DFT results

formula, space group, case, method, remark, result, expt.
Ba1 Pt3, "R3̄m, #166", "(101̄0) surface plane, 6.6 Å film", HSE12s, doubtful: it includes the strain energy of another functional's geometry, surface energy 1.4 J/m2, -
Nb1 Sb1 Si1, "P4/nmm, #129", -, HISS, -, theoretical E_g 0.0 eV, -
Ti3WNi2, P4/mmm, -, hybrid DFT (HSE06), doubtful: it includes the strain energy of another functional's geometry, formation energy -0.2 eV/atom, -
O5 Ti1 W1, "Pmm2, #25", "Nb substituting for W (Nb(W)), 12.5% Nb", TM, -, theoretical max. energy gap near E_F 0.599 eV; theoretical gap between the highest occupied and lowest unoccupied levels 0.000 eV, -
Ba1 Hf1 N2, "P4/nmm, #129", "In substituting for Hf (In(Hf)), 1 in 8", SevenNet-l3i5 (machine-learned potential), -, substitution energy E_sub 4.8 eV, -
wurtzite-stannite Cu2ZnGeS4, Pmn21, "Se substituting for S (site 2 of 3), 1 in 16", DD-RSH-CAM, -, theoretical max. energy gap near E_F 2.256 eV; theoretical gap between the highest occupied and lowest unoccupied levels 2.256 eV, "undoped Cu2ZnGeS4 (orthorhombic, Pmn21): band gap 2.1 eV"
Ti₂GaC MAX phase, -, "(112̄0) surface plane, 6.1 Å film", DFT (r2SCAN), -, work function Φ 3.1 eV, -
B1 Ca3 O3 P1, "P6₃/mmc, #194", -, PBE0-1/3, -, theoretical max. energy gap near E_F 4.461 eV; theoretical gap between the highest occupied and lowest unoccupied levels 4.461 eV, -
InAlAsSb, P3m1, -, GW (G0W0@HSE06), -, theoretical E_g 0.8 eV, -
S4 Sn1 Ti1, "Imma, #74", "(110) surface plane, 5.0 Å film", DFT (LDA), -, conduction band minimum below the vacuum level 5.4 eV, -
ordered TaAs₀.₄P₀.₆, "P6̄m2, #187", "neutral vacancy on the Ta sublattice (V(Ta)) (site 3 of 3), 30-atom cell", rev-vdW-DF2, -, N(E) within ~0.4 eV of E_F 0.495 states/eV per atom, -
Ag2 Cu1 In1 Se4, "I4̄2m, #121", "(100) surface plane, 14.2 Å film", rMS-RPBEl, -, work function Φ 5.3 eV, -
Rh1 Ru1 Sn1 Zn1, "F4̄3m, #216", "neutral vacancy on the Sn sublattice (V(Sn)), 32-atom cell, from the pure elements", MACE-MPA-0 (machine-learned potential), -, defect formation enthalpy ΔH_f 3.4 eV, -
Fe1 Mg1 Sc2, "P4/mmm, #123", "(110) surface plane, 4.4 Å film", hybrid DFT (HSE06), -, work function Φ 3.3 eV, -
I1 Mg1 O6 Tl1, "P312, #149", -, optPBE-vdW, -, theoretical smallest direct gap 0.846 eV, -
Ti2CrAg, P4/mmm, "(110) surface, 4.3 Å film", DFT (r2SCAN), -, theoretical E_g 0.0 eV, -
N3 V4, "I4/mmm, #139", "(100) surface plane, 8.1 Å film", DFT (PBEsol), -, work function Φ 3.6 eV, -
Al1 As5 B2 Ga2, "R3m, #160", "neutral vacancy on the As sublattice (V(As)) (next to 4 B), 30-atom cell, from the pure elements", DFT (r2SCAN), -, defect formation enthalpy ΔH_f 4.1 eV, -
As1 S2 Tl1, "P1̄, #2", "two-dimensional crystal, 2 layers", DFT (LDA), -, directionally averaged hole effective mass (harmonic mean) 0.816 m0, -
ordered GaSe₀.₅S₀.₅, "R3m, #160", "two-dimensional crystal, 2 layers", rev-vdW-DF2, doubtful, valence band maximum below the vacuum level 5.7 eV, -
ordered La₂S₀.₅Se₂.₅, "Immm, #71", -, optB88-vdW, -, theoretical max. energy gap near E_F 0.583 eV; theoretical gap between the highest occupied and lowest unoccupied levels 0.583 eV, -
Pt8 V1, "I4/mmm, #139", "Ge substituting for Pt (Ge(Pt)) (next to 10 Pt and 2 V), 1 in 24", DFT (LDA), doubtful: it includes the strain energy of another functional's geometry, substitution energy E_sub -0.2 eV, -
Pt1 Rh3 Sr2, "R3̄m, #166", "neutral vacancy on the Sr sublattice (V(Sr)), 24-atom cell", hybrid DFT (HSE06), -, N(E) within ~0.4 eV of E_F 0.590 states/eV per atom, -
MgZr, P4/nmm, "(101) surface, 8.7 Å film", hybrid DFT (HSE06), -, N(E) within ~0.2 eV of E_F 0.760 states/eV per atom, -
ordered PbSe₀.₇₅Te₀.₂₅, "P4/mmm, #123", "Bi substituting for Te (Bi(Te)), 1 in 4", DFT (PBEsol), "doubtful: the moment doesn't fit the electron count, so bands are partly filled on this k-mesh", M_tot per cell 0.555 μB; maximum atom-resolved spin moment 0.090 μB, -
Ga1 Rh5 Y6, "Immm, #71", "(001) surface plane, 7.2 Å film", hybrid DFT (HSE06), doubtful: it includes the strain energy of another functional's geometry, surface energy 1.3 J/m2, -
B2 Lu1 O6 Sc1, "R3̄, #148", "neutral vacancy on the O sublattice (V(O)), 40-atom cell, from the pure elements", hybrid DFT (HSE06), doubtful: it includes the strain energy of another functional's geometry, defect formation enthalpy ΔH_f 6.8 eV, -
Hg1 Sb4 Sn2 Zn1, "I4̄, #82", -, GAM, -, bulk elastic modulus 31 GPa, -
Co1 Fe3 Nb2, "R3̄m, #166", "Pd substituting for Co (Pd(Co)), 1 in 4", r²SCAN+rVV10, -, N(E) within ~0.4 eV of E_F 1.065 states/eV per atom; spin polarization P close to the Fermi level 9.82 %; M_tot per cell 35.17 μB; maximum atom-resolved spin moment 2.633 μB, -
Ba2 Pt3 Zn6, "P6̄2m, #189", "(101̄0) surface plane, 20.3 Å film", hybrid DFT (HSE06), -, N(E) within ~0.2 eV of E_F 0.363 states/eV per atom, -
SiSn, P4322, "(001) surface, 7.4 Å film, hydrogen-capped", DFT (r2SCAN), -, theoretical smallest direct gap 1.861 eV, -
Ni1 Pt1 Ti1 Zn1, "I4̄m2, #119", "Nb substituting for Ti (Nb(Ti)), 1 in 8", DFT (r2SCAN), -, cell length a 3.867 angstrom; unit-cell parameter c 7.284 angstrom; avg. dopant–NN distance (12 neighbors) 2.700 angstrom; relative change in volume per atom 0.750 %, -